In experiments on Nb2CSn (P63/mmc), the resistivity is 58 μΩ cm (300 K). Nb2CSn MAX phase (P63/mmc) was studied in DFT (PBEsol), where its intrinsic resistivity at 300 K equals 14.8 μΩ cm.